OFR2 predicts that TiFeAs (P-62m, hexagonal) has an electronic DOS in a window of about ±0.2 eV centered on the Fermi energy of 0.788 states/eV per atom.